[DFT-PBE] Hf2SnGeO8 (Immm), neutral missing O atom (next to 2 Hf and 1 Sn), 36-atom simulation cell, with respect to the elemental phases (remark: doubtful: it includes the strain energy of another functional's geometry): formation energy = 4.40 eV
[DFT-PBE] PtNiSi2 (010) surface (Pmc2_1), film thickness 17.6 Å: work function = 4.70 eV
[HSE03] rock salt scandium nitride (001) surface (Fm-3m), film thickness 15.8 Å: theoretical smallest direct gap = 0.760 eV; vs experiment: bulk ScN (rock-salt, Fm-3m): smallest direct gap 2.1 eV
[DFT-PBEsol] KNa4Cl5 (Immm): theoretical widest gap near the Fermi level = 4.888 eV, theoretical gap between filled and empty levels = 4.888 eV
[DFT-PBE] SnSi3S4Se4, free-standing 2D crystal (remark: doubtful: the gap is so narrow that the bands may be inverted): hole mass (harmonic mean over directions) = 0.400 m_e
[DFT-PBE] HfNbCN (11-20) surface (R3m), film thickness 8.0 Å: theoretical band gap = 0.00 eV
[PET-MAD-S 1.6 (machine-learned potential)] Hf4AgCu (C2/m): volume = 19.5 Å³/atom
[DFT-PBEsol] SnSiGe2 (P6_3mc), ε_biaxial = +0.8%, strain plane (0001) in the ordered-cell basis: density of states within about 0.4 eV of the Fermi level = 0.083 states/eV per atom
[DFT (LDA)] SnGe3Se4 (Pm-3m) (remark: doubtful: the cell and its end members may not have kept one structure): energy of mixing from SnSe and GeSe in the Fm-3m structure = 26.89 meV/atom
[DFT (LDA)] cesium chromium trichloride (100) surface (C2/m), film thickness 12.4 Å (remark: not the ground state): largest spin moment on one atom = 3.999 μB
[PET-MAD-S 1.6 (machine-learned potential)] PbCdSeTe (11-20) surface (R3m), film thickness 8.5 Å: surface energy = 0.23 J/m2
[MACE-MPA-0 (machine-learned potential)] CdHg3Se2Te2 (Cmm2): volume = 33.9 Å³/atom
[rev-vdW-DF2] GaBAs2 (R3m): theoretical gap between filled and empty levels = 0.146 eV
[LAK] CaGa2Sb2 (R-3m), neutral Ga vacancy, 35-atom cell, from the pure elements (remark: doubtful: it includes the strain energy of another functional's geometry): formation energy = 1.62 eV
[DFT-PBEsol] In2GaAs3 (P3m1), neutral missing Ga atom, 24-atom simulation cell: mean outward shift of the defect site's first shell of neighbours = -0.252 Å, largest shift of a host atom = 0.619 Å
[DFT (LDA)] ZrTi2N3 (Immm) (remark: doubtful: it includes the strain energy of another functional's geometry): formation energy = -2.10 eV/atom
[DFT-r2SCAN] TaNbC2 (P-6m2) (remark: doubtful: the k-mesh, or the interpolation on it, may be too coarse): density of states within about 0.4 eV of the Fermi level = 0.364 states/eV per atom
[HSE06@PBE] Cd3Se2S (010) surface (Cmc2_1), film thickness 11.0 Å: theoretical band gap = 2.04 eV
[DFT-PBE] InGaSSe, free-standing 2D crystal (remark: doubtful): electron affinity = 4.65 eV
[SCAN] TaTi3Si4 (Pmmm), As substituting for Si (site 1 of 2), 1 in 16: density of states within about 0.4 eV of the Fermi level = 0.529 states/eV per atom
[WC] Ni2GeSi (P21/m), (010) surface, 3.4 Å film: theoretical band gap = 0.00 eV
[DFT (LDA)] Pd5TlAs (P4/mmm), neutral Tl-on-Pd antisite (12-fold site), 28-atom simulation cell: density of states within about 0.4 eV of the Fermi level = 0.302 states/eV per atom
[DFT-PBE] L12 PtNi3 (111) surface, film thickness 8.4 Å: net magnetic moment = 0.64 μB/atom
[revPBE] HfTiZr2Nb2N6 (Amm2): formation energy = -1.55 eV/atom